compound	symmetry	system	method	remark	result
Ca5NbO6	C2/m	-	SevenNet-0 (machine-learned potential)	-	E_form -2.60 eV/atom
PdPt2CoNi	P4mm	-	PET-OMat-S (machine-learned potential)	-	V/N 13.8 Å³/atom
Pt6AlGa	I-42m	-	MACE-MPA-0 (machine-learned potential)	-	mixing energy relative to Pt3Al and Pt3Ga in the I4/mcm structure 2.225 meV/atom
Na2RaAs2	I4/mmm	Sn substituting for As, 1 in 18	r2SCAN	-	ΔE_sub 1.24 eV
yttrium copper oxide YCu2O4	I4_1/a, #88	-	r2SCAN	-	magnetization M 0.14 Bohr magnetons per atom
nickel copper silicide NiCu2Si	I-4m2, #119	(100) face, thickness t = 3.6 Å	PBEsol	-	electron work function 4.53 eV
AgSbS2	P4mm, #99	(100) face, thickness t = 11.0 Å	HSE06	-	EA 3.84 eV
Na2AgPO4	I-42m, #121	(100) face, thickness t = 12.1 Å	r2SCAN	-	surface energy per unit area 0.87 J/m2
calcium zinc oxide CaZnO2	P3_121, #152	(10-10) face, thickness t = 15.7 Å	r2SCAN+D3(BJ)	-	calculated bandgap 2.68 eV
silver fluoride AgF3	Im-3, #204	chlorine-for-fluorine substitution, substituted fraction x = 1/24	TM	-	N(E) within ~0.4 eV of E_F 0.289 states/eV per atom
Fe3Co2 intermetallic	P4/mmm, #123	(101) face, thickness t = 11.0 Å	PBEsol	-	average nearest-neighbor distance 2.386 Å; geometric slab thickness excluding atomic radii 10.28 Å; smallest interatomic separation 2.322 Å
tau-MnAl	-	tantalum-for-manganese substitution, substituted fraction x = 1/16	PBEsol	-	N(E) within ~0.4 eV of E_F 0.617 states/eV per atom; spin polarisation of the electronic states near the Fermi level -28.90 %; largest local magnetic moment (spin contribution) 2.539 Bohr magnetons
PtPdZn4	C2/m	(110) surface, 13.4 Å film	N12	-	N(E) within ~0.2 eV of E_F 0.335 states/eV per atom
AuSnBi intermetallic	F-43m, #216	neutral bismuth antisite on the gold site, pure-element reservoirs, 24-atom supercell	HSE06	doubtful: it includes the strain energy of another functional's geometry	E_form 1.04 eV
MgLa2GeO6	R-3, #148	copper-for-magnesium substitution, substituted fraction x = 1/4	TASK	-	net magnetic moment of the simulation cell (spin only) 1 Bohr magnetons; largest local magnetic moment (spin contribution) 0.675 Bohr magnetons
Cd3Zn3Se2Te4	P3m1, #156	indium-for-zinc substitution (site 2 of 3), substituted fraction x = 1/9	HSE06	-	calculated max. energy gap near E_F 0.885 eV; calculated energy gap between occupied and unoccupied states 0.000 eV
yttrium iridium silicide YIrSi3	I4mm, #107	(100) face, thickness t = 8.3 Å	HSE06	doubtful: it includes the strain energy of another functional's geometry	surface energy per unit area 1.38 J/m2
ordered Ga0.5Al0.5As	P3m1, #156	neutral vacancy on the aluminum sublattice (site 2 of 3), supercell of 36 atoms	r2SCAN	doubtful	calculated max. energy gap near E_F 0.804 eV
hafnium titanium molybdenum nitride Hf2TiMoN2	Amm2, #38	(010) face, thickness t = 11.2 Å	r2SCAN	-	average nearest-neighbor distance 2.120 Å; geometric slab thickness excluding atomic radii 10.23 Å; smallest interatomic separation 2.049 Å
calcium indium iridium germanide CaIn2Ir4Ge4	I-42m, #121	-	PBEsol	-	modulus of rigidity (Hill average) 80.26 GPa; VRH Young's modulus 204.1 GPa; elastic tensor component C11 263.2 GPa; elastic tensor component C12 60.56 GPa; elastic tensor component C13 114.3 GPa; elastic tensor component C33 238.0 GPa
Pb2CdSeTe2	P3m1, #156	(11-20) face, thickness t = 10.9 Å	HSE06	-	surface energy per unit area 0.24 J/m2
Nb3IrPt2 intermetallic	P4/mmm, #123	(101) face, thickness t = 10.9 Å	BLYP	-	N(E) within ~0.2 eV of E_F 0.918 states/eV per atom
2H delafossite CuAlO2	-	ruthenium-for-aluminum substitution, doped with 25% ruthenium	OFR2	-	net magnetic moment of the simulation cell (spin only) 0.940 Bohr magnetons; largest local magnetic moment (spin contribution) 0.845 Bohr magnetons
NbMo3S4Se4	Pmm2, #25	neutral vacancy on the molybdenum sublattice (site 1 of 3), pure-element reservoirs, 24-atom supercell	PET-MAD-S 1.6 (machine-learned potential)	doubtful: it includes the strain energy of another functional's geometry	E_form 5.47 eV